Simulation summary

Within r2SCAN+rVV10, an unsupported 6-cation-layer slab model of the brookite TiO2 (010) surface (orientation given for a 9.2 × 5.4 × 5.1 Å bulk cell, each surface carrying 2 adsorbed HF per 47 Å²) (remark: not checked against measurements; sensitive to the arrangement of H) is found to have an average cation–OH bond length for OH coordinated to 2 cations on the higher-vacuum-level face of 1.99 angstrom and an average Bader charge q(OH) at sites with 2 nearest-neighbour cations on the face of higher vacuum level of -0.59 e.